{"formula": "CN₄Sn₂", "sg": "Aea2", "case": "uniaxial strain ∥ [001]: +2.4%", "xc": "HSE06", "calculated Eg [eV]": 2.8}
{"formula": "wurtzite ZnO", "sg": "P63mc", "case": "+3% shear strain between [0001] and [11-20]", "lab value": "unstrained ZnO (wurtzite, P63mc): band gap 3.37 eV (bulk)", "xc": "AM05", "calculated Eg [eV]": 0.7}